Calculations on α-CsSnBr3 with r²SCAN, of the electrons alone, at long wavelengths yield a birefringence of 0.000 and a refractive index of 2.611. Calculations on trigonal RbHg2TaF8 (P-31c, #163) with HSE06, of the electrons alone, at long wavelengths yield a birefringence of 0.123 and a refractive index of 1.427. With r²SCAN, of the electrons alone, at long wavelengths, we obtain for rhombohedral CdCl2 (R-3m, #166) a birefringence of 0.146 and a refractive index of 1.810. Experimentally, CdCl2 (R-3m) has a refractive index of 1.85 (at 589 nm, middle principal value). With r²SCAN, of the electrons alone, at long wavelengths, we obtain for monoclinic LiPO3 (Cc, #9) a birefringence of 0.041 and a refractive index of 1.457. Calculations on KNaCl2 (I41/amd) with r²SCAN, of the electrons alone, at long wavelengths yield a birefringence of 0.006 and a refractive index of 1.531. With HSE06, of the electrons alone, at long wavelengths, we obtain for rhombohedral KScO2 (R-3m, #166) a birefringence of 0.136 and a refractive index of 1.841. With r²SCAN, of the electrons alone, at long wavelengths, we obtain for LiCd2BrCl4 (P3m1) a birefringence of 0.146 and a refractive index of 1.773. With r²SCAN, of the electrons alone, at long wavelengths, we obtain for cubic ZnIr2Se4 (Fd-3m, #227) a birefringence of 0.000 and a refractive index of 3.538. With r²SCAN, of the electrons alone, we obtain for monoclinic ZrSe3 (P21/m, #11) a birefringence of 0.826 and a refractive index of 3.051. With r²SCAN, of the electrons alone, we obtain for TaCO4 (Cmmm) a birefringence of 0.182 and a refractive index of 1.848. Calculations on orthorhombic BiSbS2I2 (Pmc21, #26) with r²SCAN, of the electrons alone yield a birefringence of 0.800 and a refractive index of 2.978. Calculations on tetragonal Cs2Pb3Te3Cl2 (I4/mmm, #139) with r²SCAN, of the electrons alone, at long wavelengths yield a birefringence of 1.581 and a refractive index of 3.343.